Compound & Symmetry & Case & Theory & Remark & Surface energy σ [J m⁻²] \\
\hline
Bi2Mg8Te5 & C2 & (22-3) surface & r2SCAN+rVV10 & - & 0.50 \\
RhSc$_3$C$_4$(001) surface & Immm, orthorhombic & - & r²SCAN & - & 1.96 \\
LiBa2BiO & P4/mmm & (211) surface & r2SCAN+rVV10 & perhaps lowered by a distortion & 0.52 \\
Mn$_2$CaGe$_2$H(111) surface & P4/mmm, tetragonal & - & r²SCAN & - & 1.07 \\
Mn$_3$MoSm$_2$Si$_4$(103) surface & P$\bar{4}$m2, tetragonal & - & r²SCAN & - & 1.46 \\
W$_2$Ti$_3$B$_4$C$_3$(10$\bar{1}$0) surface & P$\bar{6}$m2, hexagonal & - & r²SCAN & - & 3.47 \\
Al$_{19}$Mn$_7$(10$\bar{1}$1) surface & P$\bar{3}$m1, trigonal & - & r²SCAN & - & 1.53 \\
Ca4Mg3H14 & P-62m & (10-10) surface & r²SCAN & - & 0.66 \\
Fe$_3$Mn$_4$CaO$_{12}$(321) surface & Im$\bar{3}$, cubic & - & r²SCAN & perhaps lowered by a distortion & 1.08 \\
IrSrBa$_2$O$_6$(001) surface & C2/m, monoclinic & - & r²SCAN & - & 1.02 \\
Fe$_3$MnNb$_2$(10$\bar{1}$0) surface & P6$_3$/mmc, hexagonal & - & r²SCAN & - & 2.68 \\
InGaSe2 & R3m & (11-20) surface & r2SCAN+rVV10 & - & 0.75 \\
Li2Ba2Mn6P4OSe2 & I4/mmm & (001) surface & r²SCAN & - & 0.82 \\
Cu$_2$Sr$_2$O$_5$(010) surface & Pbam, orthorhombic & - & r²SCAN & - & 1.00 \\
galena (PbS) & Fm-3m & (210) surface & r2SCAN+rVV10 & - & 0.44 \\
SrCO3 & Cmcm & (100) surface & r²SCAN & - & 0.31 \\
Au$_4$O$_5$Te(101) surface & I$\bar{4}$m2, tetragonal & - & r²SCAN & - & 0.53 \\
Bi$_2$Ba$_6$O$_{11}$(001) surface & P1, triclinic & - & r²SCAN & - & 0.78 \\
rock salt thorium nitride(100) surface & Fm$\bar{3}$m, cubic & - & DFT-LDA & - & 1.42 \\
VCsN$_2$(111) surface & Fd$\bar{3}$m, cubic & - & r2SCAN+rVV10 & - & 1.31 \\
CsLiMnS2 & I-4m2 & (001) surface & r²SCAN & - & 0.30 \\
LaTaON2 & Pna21 & (112) surface & r²SCAN & - & 1.69 \\
Sc$_3$N(0001) surface & R$\bar{3}$m, rhombohedral & - & r²SCAN & - & 1.32 \\
Co$_2$MoTiSi$_2$(100) surface & I$\bar{4}$2d, tetragonal & no spin & r2SCAN+rVV10 & - & 3.13 \\
MgB$_2$C$_6$(001) surface & F222, orthorhombic & - & r²SCAN & - & 0.89 \\
Ti$_3$SiO(131) surface & Cmcm, orthorhombic & - & r²SCAN & - & 1.94 \\
Cr$_4$BaO$_6$(110) surface & P4/mmm, tetragonal & - & r²SCAN & - & 1.24 \\
Mg$_2$BO$_4$H(021) surface & Pnma, orthorhombic & - & r2SCAN+rVV10 & - & 0.95 \\
AlRhMn$_6$(122) surface & Amm2, orthorhombic & - & r²SCAN & - & 1.69 \\
Ga$_2$Ni$_9$Ta(112) surface & P4/mmm, tetragonal & - & r²SCAN & - & 2.36 \\
Fe$_3$Lu(10$\bar{1}$1) surface & R$\bar{3}$m, rhombohedral & - & r²SCAN & - & 1.95 \\
CaSr$_2$Si$_2$O$_7$(201) surface & P$\bar{4}$2$_1$m, tetragonal & - & r²SCAN & - & 0.97 \\